Simulation summary

[r2SCAN meta-GGA] C2SbSnZr4 (#187), under 9 GPa pressure: D(E) averaged from about 0.2 eV below to about 0.2 eV above EF = 0.438 states/eV per atom
[PBEsol+SOC] Na2O4ScTi (#10): D(E) averaged from about 0.2 eV below to about 0.2 eV above EF = 0.370 states/eV per atom, largest local spin magnetic moment μ_spin = 0.731 μB, maximum on-site orbital magnetic moment (absolute value) = 0.023 μB
[rev-vdW-DF2] 2H-TaSe2 (P63/mmc), -1.2% uniaxial strain along [1-100]: D(E) averaged from about 0.2 eV below to about 0.2 eV above EF = 0.813 states/eV per atom
[vdW-DF-cx] Ca2HfIr4Ti3 (#21): D(E) averaged from about 0.2 eV below to about 0.2 eV above EF = 0.782 states/eV per atom
[GGA-PBEsol] lanthanum monoantimonide (#123): D(E) averaged from about 0.2 eV below to about 0.2 eV above EF = 0.890 states/eV per atom, average band velocity magnitude at EF = 3.320 10⁵ m/s
[HSE06 hybrid DFT] Ag5Ga3 (C2/m): D(E) averaged from about 0.2 eV below to about 0.2 eV above EF = 0.229 states/eV per atom
[OFR2] C2GaOTi4 (#187): D(E) averaged from about 0.2 eV below to about 0.2 eV above EF = 0.373 states/eV per atom
[WC] Al2C3W5 (#166): D(E) averaged from about 0.2 eV below to about 0.2 eV above EF = 0.627 states/eV per atom